Calculated properties

Compound & Case & Functional & Remark & Result \\
\hline
dimerized Ge(100)-(2×1) with one terminal Ge-H bond per dimer atom & etch step (*Ge)2Ge(OH)2 + H2O(g) + H2O(g) → (*Ge)Ge(OH)3 + *GeH + H2O(g) (H2O breaking the Ge-Ge back bond, with a second H2O as the proton's relay; once the site has reacted with 1 H2O), in-plane cell area of 1.28 nm² & rev-vdW-DF2//r2SCAN+rVV10 & not checked against measurements & energy change on co-adsorbing the two unreacted molecules (negative means bound) -1.01 eV; E$_{rxn}$ (non-interacting products minus non-interacting reactants) 0.29 eV; energy of reaction from infinitely separated reactants to surface-bound products prior to desorption -0.03 eV; desorption energy E$_{des}$ of the volatile product 0.32 eV \\
hydroxylated (0001) surface of α-quartz SiO$_2$ with 9.7 geminal Si-OH groups per nm² & etch step (*O)2SiF2 + HCl(g) + NH3(g) → (*O)SiClF2 + *OH + NH3(g) (HCl breaking the Si-O back bond, with NH3 as the proton's relay), in-plane cell area of 1.44 nm² & HSE06-D3(BJ)//r2SCAN+rVV10 with a CCSD(T) cluster correction & not checked against measurements; a proton is already shared or passed in the adsorbed state & energy change on co-adsorbing the two unreacted molecules (negative means bound) -1.35 eV \\